Simulation summary

HSE06 on r2SCAN geometries predicts that a Zn atom (bonded to 4 O; to 5 O without the defect; 2.36 Å from the defect) at an O vacancy (charge +2; the missing O was bonded to 2 Ga and 3 Zn; nearest metals Zn at 2.1 Å, Ga at 2.2 Å, Zn at 2.4 Å, Zn at 2.4 Å and Ga at 2.8 Å) in amorphous InGaZnO4 of low density (5.53 g/cm³) (remark: such values missed their lab check; a learned potential made the glass; includes a lasting rearrangement of the glass) has a ⁶⁷Zn quadrupole coupling constant (C_Q) of 16.1 MHz.